GaAl3Sc2 (No. 166) | DFT-PBE (remark: doubtful: it includes the strain energy of another functional's geometry) | energy of mixing from ScAl2 and ScGa2 in the Fd-3m structure -15.12 meV/atom